Formula  Symmetry  System  Theory  Remark  Result
AlInO6Zn3  R3m  -  r2SCAN meta-GGA  -  calculated lowest direct bandgap 1.733 eV
CuRh  Pmma  -  r2SCAN meta-GGA  doubtful: it includes the strain energy of another functional's geometry  formation enthalpy 0.1 eV per atom
Ba2Al4AsP3  P21  -0.5% uniaxial strain along [100]  PBE+D4  -  atomic volume 24 Å³/atom
Bi4GeSnTe8  -  two-dimensional structure, biaxially strained in plane by +3.6%  DFT (PBEsol)  -  ionisation energy 5.2 eV
Ge2O8SiSn  P2/m  -  PET-MAD-S 1.6 (machine-learned potential)  -  atomic volume 10 Å³/atom
WMoSe2Te2  P-6m2  -  rev-vdW-DF2  -  CBM effective mass 0.69 m_e
Mo2TaTi  Fm-3m  -  r2SCAN meta-GGA  -  mean density of states in a window of roughly ±0.2 eV centred on EF 1.180 states/eV per atom; average electron speed at the Fermi level 5.014 10⁵ m/s
GeNi3Pd3Si2  P-6  (0001) in-plane biaxial strain of -1%  SevenNet-0 (machine-learned potential)  -  atomic volume 13 Å³/atom